DFT results

| compound | case | functional | remark | isotropic ¹⁷O hyperfine coupling [MHz] | principal ¹⁷O hyperfine value (smallest in size) [MHz] | principal ¹⁷O hyperfine value (middle in size) [MHz] | principal ¹⁷O hyperfine value (largest in size) [MHz] |
|---|---|---|---|---|---|---|---|
| a-InGaZnO4 | O atom (neighbours Ga at 1.82 Å (which has 3 O), Ga at 1.96 Å (5 O), In at 2.14 Å (6 O); 3.2 Å from the defect) at an O vacancy (charge +1; the missing O was bonded to 2 In and 1 Ga; nearest metals Ga at 1.9 Å, In at 2.1 Å, In at 3.0 Å, Ga at 3.7 Å and Ga at 3.7 Å) | LAK on r2SCAN geometries | not checked against measurements; a learned potential made the glass; it may ionize in a larger cell; this form is never the stable one in HSE06 | -39.7 | -32.1 | -32.6 | -54.4 |